Computed values

We ran r2SCAN with half a core hole on an O atom (of a hydroxyl; neighbours Zn at 2.12 Å (which has 4 O), In at 2.25 Å (5 O), In at 2.40 Å (6 O); H at 0.970 Å; 0.97 Å from the defect) at interstitial H (charge +1; as a hydroxyl; nearest metals In at 2.8 Å, Zn at 2.9 Å, In at 3.0 Å, Zn at 3.0 Å and In at 3.1 Å) in amorphous InGaZnO4 of low density (5.24 g/cm³) (remark: such values missed their lab check; a learned potential made the glass; includes a lasting rearrangement of the glass) and found that its O K-edge XAS onset shift vs. the same atom in the defect-free structure is 2.08 eV and its O K-edge XANES centroid shift (same atom, with defect minus without) is 1.08 eV.